First-principles data

We ran HSE06 on Ca5(PO4)3F (space group P63/m) and found that its ΔHf is -3.12 eV atom⁻¹. When it is measured, the formation enthalpy is -13744 kJ/mol for Ca10(PO4)6F2 (apatite, 298.15 K).